| Crystal | Space group | Case | Functional | Remark | Result |
|---|---|---|---|---|---|
| Al on N's site in a stack of amorphous Ta2O5 between TiN(001) electrodes with 5.2 more O per nm² | - | 1.5 Å from the electrode's outer plane at interface 1, at a site bonded to 5 Ti, 8.6×10¹³ per cm² | PBEsol | one site in one model; the defect moves or rebonds away from this site | net atomic charge of Al from Bader analysis 1.78 e |
| elementary step CH3N(CH2)CH2* + * → CH3N(CH)CH2* + H* on NiAl(100) with Al termination | - | - | rev-vdW-DF2 | not checked against measurements | reaction energy with each species adsorbed separately -0.04 eV |
| low quartz (SiO2) | - | carbon–vacancy defect pair (C_Si–Vac_O), overall spin moment 0 μB when the defect charge is -2, 1 μB when it is -3, metastable arrangement when it is -2 | HISS | it has rearranged away from the named sites; an unsure charge correction; one vibration describes it poorly; such values missed their lab check | electron–phonon coupling strength (Huang–Rhys factor) in charge state -2, from the geometry of charge state -3 62; effective phonon energy ħΩ in charge state -2, along the -2/-3 configuration coordinate 41 meV; effective phonon energy ħΩ in charge state -3, along the -2/-3 configuration coordinate 20 meV |
| theta-Al2O3 | - | gallium–nitrogen defect pair (Ga_Al–N_O), charge 0, spin 1/2, on the Al site with 4 O at a mean 1.77 Å and the O site with 3 Al at a mean 1.79 Å, about C1 symmetry, nucleus: Al with 5 O at 1.88 to 2.02 Å and 1 N at 1.90 Å, 1.9 Å from the atom with the most spin | HSE06 | the isotropic part lacks core polarization | isotropic component of the aluminum-27 hyperfine interaction -29.3 MHz; ²⁷Al anisotropic hyperfine constant b (A∥ = a + 2b) 0.81 MHz |
| bare monoclinic-phase HfO2 (-111) substrate | - | O atom (bonded to H and O; donating an H bond to O) of intact adsorbed H2O2, adsorption density 0.76 nm⁻² | r2SCAN+rVV10 | at best metastable, as a reacted form is lower | r(O-H) 0.99 angstrom; bond length d(O-O) 1.45 angstrom; H···O hydrogen-bond length (as donor) 1.76 angstrom; height h above the top non-H atom of the adsorbate-free slab 1.6 angstrom |
| cubic Y2O3 | Ia-3, #206 | calcium–nitrogen defect pair (Ca_Y–N_O), charge -1, spin 1/2, on the Y site with 6 O at a mean 2.28 Å, about C1 symmetry, nucleus: O with 3 Y at 2.21 to 2.29 Å and 1 Ca at 2.38 Å, 3.1 Å from the atom with the most spin | DD-PBE0 on HSE06 geometries | - | Fermi contact hyperfine coupling a_iso of ¹⁷O -2.40 MHz; ¹⁷O anisotropic hfi parameter (A∥ − a)/2 -2.00 MHz; ¹⁷O NQCC -0.97 MHz; integrated spin magnetization in the atom's Voronoi volume 0.010 electrons |
| F-43m phase of AlP with Cd-for-Al substitution at 6.25% of the Al positions (doping level 1.5×10²¹ cm⁻³) | - | neutral dopants on a regular lattice, r2SCAN cell of the dopant-free crystal, SOC off | HSE06 on r2SCAN geometries | this method missed its lab check | rigid-band m*_opt of the dopant-free host at matched hole concentration 0.638 m0; unscreened plasma energy of the undoped host in the rigid-band approximation at the same hole concentration 1.81 eV |
| activated complex through which ScBr3 and SiCl4 exchange ligands in the gas phase to form ScBr2Cl and SiBrCl3 | - | reaction path with spin multiplicity 1 | ωB97X-D3(BJ) | - | unsigned imaginary frequency νi 87 cm^-1; Σq_Hirshfeld (atoms of reactant 1) -0.01 e |
| zinc-doped Hf0.5Zr0.5O2 in the polar Pca2_1 phase, Zn on 3.12% of cation sites with compensating V_O on 1.56% of O sites | - | Zr16Hf15ZnO63 SQS (one configuration), (001) film strained biaxially by +2%, collective polarization reversal, o-t-o path | r2SCAN | not checked against measurements; the tetragonal structure is no minimum here, so the path may pass by others | energy of the switched state relative to the initial state, with the dopant sites unchanged 9.4 meV per formula unit; ferroelectric polarization Ps along c, half of the total reversal 2P_s 39.4 μC/cm2 |
| YAG (Y3Al5O12) | Ia-3d, #230 | iridium atom occupying an yttrium lattice site | r2SCAN with HSE06 band edges | spin-orbit coupling matters here, and is left out; less sure for a partly filled d or f shell; the host's gap may be too narrow | trap level Et − Ev (2−/1−) 4.15 eV; trap depth Ec − Et (2−/1−) 2.10 eV |
| amorphous In-Ga-Zn-O (In:Ga:Zn = 4:1:1) | - | In atom (with a share of the trapped electrons; neighbours O at 2.05, 2.09, 2.41 and 2.50 Å; nearest metal In at 2.86 Å; 4.44 Å from the defect) at interstitial H (charge -1; as a hydroxyl; nearest metals Zn at 2.4 Å, In at 2.6 Å, In at 2.7 Å, In at 3.0 Å and In at 3.3 Å) | r2SCAN | a learned potential made the glass; metals trap two of the electrons, and in HSE06 such forms are almost never as stable as charge +1; includes a lasting rearrangement of the glass | change in atomic-sphere s occupancy Δns (same atom, with the defect minus without) 0.15 |
| zinc blende GaAs | - | platinum atom occupying a gallium lattice site, defect charge +1, concentration 1e20 cm⁻³, carrier-phonon scattering not included | r2SCAN + T-matrix and Boltzmann transport | this method missed its lab check on dopants that give free carriers; the defect's scattering is probably a little low; rough, as its electronic state depends on the k-points; rough, as its distortion may be an artifact of one k-point; sensitive to a small gap between the defect's levels | defect contribution to the mean phonon scattering rate at 0.5 THz 3.1 ns⁻¹; defect contribution to the mean phonon scattering rate at 1 THz 300 ns⁻¹; defect contribution to the mean phonon scattering rate at 1.5 THz 80 ns⁻¹; defect contribution to the mean phonon scattering rate at 2 THz 85 ns⁻¹; defect contribution to the mean phonon scattering rate at 3 THz 68 ns⁻¹; defect contribution to the mean phonon scattering rate at 4 THz 53 ns⁻¹ |
| zinc blende GaP | F-43m, #216 | palladium atom occupying a gallium lattice site, total spin moment of 1 μB in the -2 charge state and 0 μB in the -3 charge state | r2SCAN | such values missed their lab check | free-to-bound emission linewidth at 0 K (hole capture in charge state -3) 0.14 eV |
| OsAl | Pm-3m, #221 | freestanding nanowire (growth direction [110], diameter 0.8 nm), 16 atoms/cell, cell formula Al8Os8, 300 K, I ∥ wire axis | r2SCAN | not checked against measurements; partly reconstructed from the ideal cut; magnetic here, unlike the bulk, perhaps spuriously; functionals differ widely on its moments; its moments gain little, and may vanish with more k-points | ballistic conductance 4.30 G₀; area-specific ballistic conductance G_bal/A 0.655 ×10¹⁵ S/m²; ballistic G/A as a fraction of the bulk value 0.482; (σ/τ)/(σ/τ)_bulk at equal constant τ 0.274; G↑/(G↑ + G↓) in the ballistic limit (↑ = majority spin) 43 % |
| single Fe atom inserted into an amorphous SiN:H network with 20 at.% H | - | average of the lowest-energy sites of the cells | r2SCAN | not checked against measurements; the glass is a bond-switching model; the guest binds to a flaw of the glass in some cells | trap level Et − Ev (0/2+) 1.31 eV; trap level Et − Ev (1−/0) 2.59 eV |
| wurtzite GaN | P63mc | Pd on Ga's site, charge -1, spin 1, about Cs symmetry, nucleus: Ga with 4 N at 1.91 to 1.95 Å, 3.19 Å from the atom with the most spin | PBEsol on HSE06 geometries | the isotropic part lacks core polarization | A_iso(⁶⁹Ga) -6.92 MHz; b(⁶⁹Ga) (axial hf term, A∥ = a + 2b) 1.24 MHz |
| Si-H bond of SiF3-H broken by aqueous HF2⁻ in the presence of NH4⁺ | - | extra explicit H2O: 3, etchant: 1 mol/L, preassociated, mechanism: associative | PBE0-D3(BJ)/SMD//B3LYP-D4 | this method missed its lab check; rough, as its top isn't a saddle | Gibbs free energy of activation ΔG‡ at 25 °C for the greatest climb from the reactants or any previously reached minimum 33.8 kJ/mol; log10 of the Eyring rate constant per bond (s⁻¹) at 25 °C and 1 M preassociated etchant 6.9 |
| TaN | P-6m2, #187 | bismuth diffusing by the vacancy mechanism, substituting for N, as a complex with a vacant N site | optB86b-vdW on r2SCAN geometries | the same calculation in r2SCAN missed its lab check; a structure wasn't relaxed in its final electronic state | Q at fixed vacancy concentration 3.74 eV |
| MgO | Fm-3m | Ga on Mg's site next to a vacancy of Mg, charge +1, spin 1, about C2v symmetry, nucleus: Ga with 6 O at 1.97 to 2.10 Å, part of the defect, 3.57 Å from the atom with the most spin | r2SCAN on HSE06 geometries | the isotropic part lacks core polarization; in a test radical the isotropic part was over 25% off the all-electron value | A_iso(⁶⁹Ga) -5.16 MHz; b(⁶⁹Ga) (axial hf term, A∥ = a + 2b) 0.25 MHz |
| amorphous In-Ga-Zn-O (In:Ga:Zn = 1:1:4) | - | O vacancy holding one H (charge 0; as H on metal; the missing O was bonded to 1 Ga and 2 Zn; nearest metals Zn at 1.7 Å, Ga at 1.8 Å, Zn at 2.1 Å, Zn at 3.1 Å and Zn at 3.2 Å) | HSE06 | not checked against measurements; a learned potential made the glass; it may ionize in a larger cell | energy with respect to the mean of the two adjacent charge states (positive means this state is never stable) 0.78 eV |
| monolayer of MoS2, then modified (S replaced by 2 O: 2.9 per nm²) | - | recoil ejection of O from the surface, kick along the outward normal to the O atom, which has 1 O-Mo bond to the surface and is outermost, 1.40 nm² cell at 0 K, one trajectory after a recoil of 7.327 eV | r2SCAN molecular dynamics | - | outward normal displacement of O at t = 6.16 fs 0.53 angstrom; outward normal displacement of O at t = 14.32 fs 1.05 angstrom; outward normal displacement of O at t = 25.3 fs 1.56 angstrom; outward normal displacement of O at t = 39.79 fs 2.04 angstrom; outward normal displacement of O at t = 60.45 fs 2.55 angstrom |
| the reaction H2* + O* → OH* + H* on Ru(10-15) precovered with 8.9 O per nm² | - | 1.35 nm² cell | optB88-vdW//rev-vdW-DF2 | the same calculation in rev-vdW-DF2 missed its lab check on clean surfaces' barriers; the layer rearranges into a higher form than its reference, and a lower one may exist; the search may have missed a lower arrangement of the layer | activation energy relative to the separately adsorbed reactants 0.54 eV |
| InGaZnO4 | P2/m, #10 | fluorine–fluorine defect pair (F_i–F_i), cation-ordered cell, M = 0 μB at charge 0, M = 1 μB at charge -1, metastable structure in charge state 0 | r2SCAN | it has rearranged away from the named sites; one charge is never the lowest (negative U); one vibration describes it poorly; such values missed their lab check | effective phonon energy ħΩ in charge state 0, along the 0/-1 configuration coordinate 27 meV; effective phonon energy ħΩ in charge state -1, along the 0/-1 configuration coordinate 49 meV |
| transition state of the gas-phase ligand exchange PtH2(MeCp)(CH3) + SiH4 → PtH3(MeCp) + SiH3CH3 | - | reaction path with spin multiplicity 1 | ωB97X-D3(BJ) | - | unsigned imaginary frequency νi 298 cm^-1; r(Pt–Si) for the extra bond linking the two reactants 2.46 angstrom; Mayer bond order of the extra platinum–silicon bond connecting the two reactant fragments 0.47; Σq_Hirshfeld (atoms of reactant 1) 0.13 e |